| Crystal | Space group | Case | Theory | Remark | Result |
|---|---|---|---|---|---|
| La$_{2}$Tm$_{3}$Ru$_{2}$ | P-1 | (01-1) face | r²SCAN | - | workfunction 2.64 eV |
| InGaS$_{3}$ | Pnnm | - | r2SCAN+rVV10 | - | magnetic moment per atom 0.00 Bohr magnetons per atom |
| SrTi$_{2}$Ta$_{4}$N$_{10}$ | Cm | interstitial He atom (He$_\text{i}$) | r²SCAN | in a cell of 34 atoms | binding energy (BE) of one additional He atom -0.50 eV; lattice volume expansion due to a single helium interstitial 0.6 Å^3 |
| Bi$_{2}$ZrO$_{4}$Se | P4/mmm | neutral vacancy on the Bi sublattice (VBi), bismuth chemical potential at its upper limit | r²SCAN | - | energy of formation 2.95 eV |